Q: What does r²SCAN+rVV10 give for the reaction Mg* + 2 F* + 2 CH3COOH(g) → Mg vacancy + Mg(CH3COO)2(g) + 2 HF(g) at a top Mg atom (originally bonded to 5 F) on MgF2(110) (1.58 nm² cell) (remark: this method missed its lab check on which materials etch)?
A: The overall reaction energy per atom removed is 5.27 eV.

Q: What does HSE06-D3(BJ)//r²SCAN+rVV10 give for the etch reaction 1/2 Y2O3(s) + 3 HCl(g) + N2H4(g) → YCl3(N2H4)(g) + 1.5 H2O(g) of bulk crystalline Y2O3 [Ia-3] (remark: only r2SCAN+rVV10 has a lab check's verdict)?
A: The overall reaction energy per atom removed is -0.30 eV.

Q: What does r²SCAN+rVV10 give for the reaction Hf* + 4 F* + 3 SiH4(g) → Hf vacancy + HfH3F(g) + 3 SiH3F(g) at a top Hf atom (originally bonded to 6 F; already out on the surface, 6.3 Å from its lattice site) on fluorinated m-HfO2(-111) with 18.3 F/nm² (in a rebuilt form of the surface, 1.31 nm² cell) (remark: this method missed its lab check on which materials etch; the surface has many rebuilt forms, and lower ones may exist; the surface is metastable, as it has a lower form)?
A: The overall reaction energy per atom removed is 6.12 eV.

Task: estimate the ωB97M-V//r²SCAN+rVV10 result for the etch reaction BaF2(s) + 2 CO(g) → BaF2(CO)2(g) of bulk crystalline BaF2 [Fm-3m] (remark: only r2SCAN+rVV10 has a lab check's verdict).
Answer: overall reaction energy per atom removed 3.72 eV

Q: What does r²SCAN+rVV10 give for the reaction Al* + 3 F* + CH3SH(g) → Al vacancy + AlF2(SCH3)(g) + HF(g) at a top Al atom (originally bonded to 3 O and 3 F) on fluorinated α-Al2O3 (0001) surface with an F coverage of 15.3 nm⁻² (1.37 nm² cell) (remark: this method missed its lab check on which materials etch)?
A: The overall reaction energy per atom removed is 5.58 eV.

Task: estimate the ωB97M-V//r²SCAN+rVV10 result for the reaction Hf* + 4 F* + Si(CH3)3(OCH3)(g) → Hf vacancy + HfF3(OCH3)(g) + SiF(CH3)3(g) at a top Hf atom (originally bonded to 6 F) on (-111) facet of HfF4 (1.78 nm² cell) (remark: r2SCAN+rVV10 missed its lab check on which materials etch).
Answer: overall reaction energy per atom removed 2.77 eV

Q: What does r²SCAN+rVV10 give for the reaction Al* + 3 F* + 3 Hdmae(g) → Al vacancy + Al(dmae)3(g) + 3 HF(g) (dmae = 2-dimethylaminoethoxide) at a top Al atom (originally bonded to 5 F) on α-AlF3(01-12) at its fivefold-coordinated site (1.92 nm² cell) (remark: this method missed its lab check on which materials etch)?
A: The overall reaction energy per atom removed is 5.46 eV.

Task: estimate the HSE06-D3(BJ)//r²SCAN+rVV10 result for the reaction La* + 3 Cl* + PF3(g) → La vacancy + LaCl3(PF3)(g) at a top La atom (originally bonded to 8 Cl) on LaCl3(10-10) (1.96 nm² cell) (remark: not checked against measurements).
Answer: overall reaction energy per atom removed 4.63 eV